DFT results

| Crystal | Space group | Method | Mean Bader basin volume (Sr) [Å³] | Mean Bader basin volume (Ni) [Å³] | Mean Bader basin volume (Ga) [Å³] |
|---|---|---|---|---|---|
| Sr3NiGa2 | Pnma | r2SCAN | 24.0 | 25.4 | 41.1 |